With r²SCAN, we obtain for Li2La2Pr4Ga in I4mm (remark: 4f moments left out) a net magnetization of 0.00 μB/atom.

With r²SCAN, we obtain for Sr2MgTeO6 in No. 12 a net magnetization of 0.00 μB/atom.

Calculations on CaGe5(P2Se6)3 in No. 7 with r²SCAN+rVV10 yield a net magnetization of 0.00 μB/atom.

Calculations on YZrNbB6 in No. 183 with r²SCAN yield a net magnetization of 0.00 μB/atom.

With r²SCAN, we obtain for CuB2P5 in No. 121 a net magnetization of 0.00 μB/atom.

Calculations on Sc8Sb2TeSeI8 in P2/m with r²SCAN yield a net magnetization of 0.00 μB/atom.

With r²SCAN+rVV10, we obtain for Sc2O2Se in P-3m1 a net magnetization of 0.00 μB/atom.

Calculations on Ra8Hg4Sn3Bi in No. 123 with r²SCAN yield a net magnetization of 0.00 μB/atom.

With r²SCAN, we obtain for SnSiAs2 in P2/m a net magnetization of 0.00 μB/atom.

Calculations on Ba2Sb3As in No. 6 with r²SCAN+rVV10 yield a net magnetization of 0.00 μB/atom.

With r²SCAN+rVV10, we obtain for OsSi2 in No. 123 a net magnetization of 0.00 μB/atom.

Calculations on Hf3Rh2Pd5Ag10 in No. 123 with r²SCAN yield a net magnetization of 0.00 μB/atom.

Calculations on Cu5PdIrTe7 in No. 160 with r²SCAN+rVV10 yield a net magnetization of 0.00 μB/atom.

With r²SCAN, we obtain for RbReN2 in No. 227 a net magnetization of 0.00 μB/atom.

With r²SCAN, we obtain for Al2Ti2TaNbO12 in Pma2 a net magnetization of 0.00 μB/atom.

Calculations on Zr2O3S in Pcca with r²SCAN yield a net magnetization of 0.00 μB/atom.